Calculated properties

Q: What does r2SCAN ΔSCF on r2SCAN+rVV10 geometries give for an N atom (in C10H29N4Ta; bonded to 2 C and Ta) of reacted Ta(NtBu)(NMe2)3 (turned into C10H29N4Ta (with H2 from the slab, on O)) on α-cristobalite SiO2 (101) with silanol number α_OH = 4.9 nm⁻² (single silanols) (coverage 0.61 per nm²) (remark: its lab check passed, but had no case like this; other products may be lower)?
A: The core-level N 1s binding energy (from the vacuum level of the adsorbate-free surface, calibrated to one measured line) is 403.99 eV.

Task: estimate the r2SCAN + Boltzmann transport with a constant mean free path result for beta-zirconium monosilicide (r2SCAN structure, axes c < a < b) (remark: not checked against measurements).
Answer: transverse orbital magnetoresistance Δρ/ρ (averaged over three axes, with field times mean free path at 100 T nm) 2.2 %, transverse orbital magnetoresistance Δρ/ρ (averaged over three axes, with field times mean free path at 1000 T nm) 60 %, longitudinal orbital magnetoresistance Δρ/ρ (averaged over three axes, with field times mean free path at 100 T nm) 1.5 % and longitudinal orbital magnetoresistance Δρ/ρ (averaged over three axes, with field times mean free path at 1000 T nm) 25 %

Q: What does ωB97M-V/SMD//B3LYP-D4 with no outer waters give for aqueous [MoO2(C4H3O6)(OH)(H2O)]²⁻ (distorted octahedral, singlet, ligand bound by 1 alcohol O and 1 carboxyl O, protonated at alcohol O; ligand, in any protonation state: L-tartrate)?
A: The intrinsic atomic orbital charge on Mo is 1.86 e, the intrinsic atomic orbital charge on the L-tartrate ligand is -2.12 e, the intrinsic atomic orbital charge on the water ligand is 0.02 e, the intrinsic atomic orbital charge on the hydroxide ligand is -0.43 e, the mean intrinsic atomic orbital charge per oxo ligand is -0.67 e and the intrinsic atomic orbital charge on the most positive H is 0.413 e.

Task: estimate the r2SCAN+rVV10 result for the band of the antisymmetric deformation of CH3 bonded to C (2 modes per cell) at the reacting site after the step N-H* + Si(nPr)Cl3 → N-Si(nPr)Cl2* + HCl on β-Si3N4(0001) with NH2 and NH coverages of 6.0 and 6.0 nm⁻² (1.5 nm² cell) (remark: not checked against measurements; the product may have lower forms).
Answer: infrared intensity (per cell, field normal to the surface) 4.8 km/mol

Task: estimate the ωB97M-V//ωB97X-D3(BJ) result for gaseous SiMe2(OSiMe3)2 (name: octamethyltrisiloxane).
Answer: root-mean-square radius of the orbital emptied by vertical ionization 2.5 Å

Q: What does r2SCAN+rVV10 give for the band of the bend of OH bonded to two Ga (the 3rd highest in wavenumber of 6 such; 2 modes per cell) on hydroxyl-terminated beta-Ga2O3(010) with 5.8 terminal and 5.8 bridged OH per nm² (1.4 nm² cell) (remark: such values missed their lab check in r2SCAN+rVV10; noisy force constants)?
A: The harmonic wavenumber (intensity-weighted mean) is 1099 cm-1 and the harmonic wavenumber with D in place of H is 827 cm-1.

Q: What does r2SCAN+rVV10//rev-vdW-DF2 give for CN adlayer on the Ni/Si-terminated NiSi(111) surface (1.16 nm² cell) (remark: not checked against measurements)?
A: The mean formation energy per adsorbate (0.9 per nm², against CH4(g), NH3(g) and H2(g)) is 2.24 eV, the mean formation energy per adsorbate (3.5 per nm², against CH4(g), NH3(g) and H2(g)) is 2.41 eV, the mean formation energy per adsorbate (5.2 per nm², against CH4(g), NH3(g) and H2(g)) is 2.50 eV, the mean formation energy per adsorbate (6.0 per nm², against CH4(g), NH3(g) and H2(g)) is 2.63 eV and the mean formation energy per adsorbate (6.9 per nm², against CH4(g), NH3(g) and H2(g)) is 2.73 eV.

Q: What does LAK on r2SCAN geometries give for a Ga atom (bonded to 4 O at 1.83 to 1.91 Å) in amorphous indium-gallium oxide (1:1 In:Ga) (defect-free, quenched sample 2) (remark: such values missed their lab check; a learned potential made the glass)?
A: The quadrupole coupling C_Q of ⁷¹Ga is -19.9 MHz.